ωB97X-D3(BJ) gives gaseous SnH3(NiPr2)⁻ (doublet, anion of: (diisopropylamido)trihydridotin) (remark: the ion is at best metastable) a Hirshfeld charge q(Sn) of 0.04 e, a lowest net charge from Hirshfeld population analysis on any single-atom H ligand of the central Sn of -0.21 e, a maximum Hirshfeld charge q of an individual terminal H on the central Sn atom of -0.15 e, a Hirshfeld charge on the diisopropylamido ligand of -0.53 e, a net Hirshfeld spin population at the Sn site of 0.48 and a min. Hirshfeld spin pop. per terminal H on central Sn of 0.00.
harmonic transition-state theory on optB88-vdW//rev-vdW-DF2 gives CH3CHCH(a) → CH2CHCH(a) + H(a) on TiN(100)-N/Ti (remark: the same calculation in rev-vdW-DF2 missed its lab check on barriers) a log10 of the rate constant of the forward reaction in s⁻¹ at 200 °C of -1.6, a log10 of the rate constant of the forward reaction in s⁻¹ at 300 °C of 0.7, a log10 of the rate constant of the forward reaction in s⁻¹ at 400 °C of 2.4 and a log10 of the reverse rate coefficient in s⁻¹ per surface site at 300 °C, for unit coverages of the reacting species of 7.8.
r2SCAN+rVV10 predicts that Fe-doped wurtzite AlN with Fe on 16.7% of cation sites (0 GPa, Al40Fe8N48 quasirandom supercell, single configuration) (remark: this method missed its lab check; an electronic state is unsure) has a high-frequency dielectric constant perpendicular to the c axis of 4.92 and an εzz^∞ (z ∥ c) of 5.20.
ωB97M-V//ωB97X-D3(BJ) predicts that the gas-phase dissociation HMe-amd → CH3NCCH3 + NHMe (parent molecule: N,N'-dimethylacetamidine) (remark: not checked against measurements) has an energy required to break the bond at T = 0 K of 3.90 eV.
r2SCAN predicts that an O atom (bonded to 3 Ga; 3.96 Å from the defect) at interstitial H (charge -1; as H on metal; nearest metals Ga at 1.6 Å, Ga at 2.0 Å, Ga at 2.7 Å, Ga at 2.8 Å and Ga at 3.2 Å) in amorphous Ga2O3 (remark: not checked against measurements; a learned potential made the glass; usually not the lowest form at this charge; without the cell's charged background, about 0.2 eV higher per unit of positive charge; with the core hole its sign may differ) has an initial-state O 1s core-level shift (CLS) from the mean O binding energy in the defect-free film of 0.03 eV and an initial-state O 1s core-level binding energy shift relative to the same atom in the defect-free structure of 0.04 eV.
harmonic transition-state theory on RPBE//rev-vdW-DF2 predicts that the reaction BH3* + F* → BH2* + HF* on Ir(111) precovered with 7.8 F per nm² (1.03 nm² cell) (remark: may be too fast, as any rise to the separated fragments isn't counted) has a log10 of the site-normalized forward rate constant in s⁻¹ at unit coverages, 200 °C of 7.2, a log10 of the site-normalized forward rate constant in s⁻¹ at unit coverages, 300 °C of 8.3 and a log10 of the site-normalized forward rate constant in s⁻¹ at unit coverages, 400 °C of 9.0.
PBEsol (partly with r2SCAN force constants) + T-matrix and Boltzmann transport gives Mg in an interstitial position in carbon in No. 227 (neutral, defect concentration 1 × 10²⁰ cm⁻³) (remark: the same calculation in r2SCAN missed its lab check; from a small supercell, whose images affect the defect strongly) a lattice thermal conductivity κL at 300 K with the defect modeled as a massless force-constant perturbation of 523 W/mK.
r2SCAN gives a vacancy of P next to interstitial H in zinc-blende InP in F-43m (charge 0, atom: P with 4 In at 2.57 to 2.60 Å, 4.0 Å from the defect) (remark: the vacancy's electrons may be shared out unevenly) a net Bader charge on P in the ground state of -0.82 e and a change in P Bader charge relative to the perfect crystal of 0.00 e.
r2SCAN predicts that Co substituting for Al at the (211) twin boundary in θ-CuAl2 (with 2.71 solute atoms per square nanometre) (remark: may include another fault beside the boundary; the functionals differ on the solute's moment) has a magnetic moment of the Co solute of 0.88 μ_B.
rev-vdW-DF2//r2SCAN+rVV10 gives bis(ethylcyclopentadienyl)ruthenium adsorbed on a full inhibitor layer of butylamine (bound by BuNH2 → C4H10N* + ½ H2; 2.5 per nm²), less one molecule per cell, on bare Ru(0001) (1.57 nm² cell) (remark: not checked against measurements) a non-dissociative adsorption energy (negative if bound) of -1.16 eV.
RPBE ΔSCF on r2SCAN+rVV10 geometries gives a Zn atom (bonded to 2 C, and to 2 Al of the surface) of intact adsorbed ZnEt2 on bare Al(111) (coverage 0.91 per nm²) (remark: not checked against measurements; at best metastable, as a reacted form is lower) a core-level Zn 2p3/2 binding-energy shift (relative to Zn bonded to 2 C in gaseous ZnEt2, after adding the adsorbate-free surface's work function) of -3.03 eV.
r2SCAN gives C at the Zr position in ordered Hf0.5Zr0.5O2 in No. 4 (atomically ordered alloy) a number of unpaired electrons in the +4 charge state of 0.0, a number of unpaired electrons in the +3 charge state of 1, a number of unpaired electrons in the +1 charge state of 1, a number of unpaired electrons in the 0 charge state of 0.0, a number of unpaired electrons in the -2 charge state of 0.0 and a number of unpaired electrons in the -3 charge state of 1.